Computed values

* NiP2Se6 in No. 5, CB electrons: HSE06 with spin–orbit coupling absolute Seebeck coefficient S(T = 900 K) at doping level N = 1e+18 cm⁻³ 20 uV/K, absolute Seebeck coefficient S(T = 900 K) at doping level N = 1e+19 cm⁻³ -197 uV/K, absolute Seebeck coefficient S(T = 900 K) at doping level N = 1e+20 cm⁻³ -338 uV/K, absolute Seebeck coefficient S(T = 900 K) at doping level N = 1e+21 cm⁻³ -155 uV/K
* La2Si2O7 in No. 1: r2SCAN specific heat at constant volume at 298 K 0.431 J/(g K)
* ScNi2Si2 in I4/mmm: r2SCAN electron–phonon mass-enhancement parameter λ 0.35, Σλ_ν/λ for the three lowest phonon branches (ν = 1–3) 36 %, superconducting transition temperature 0.13 K, superconducting critical temperature T_c (anisotropic calculation) 0.25 K, Tc (McMillan) 0.15 K, Allen–Dynes T_c 0.15 K
* BeAl2SiN4 in No. 121, at 300 K: r2SCAN phonon thermal conductivity along the a axis 100 W m-1 K-1, κ_L along b 100 W m-1 K-1, κ_L,c 120 W m-1 K-1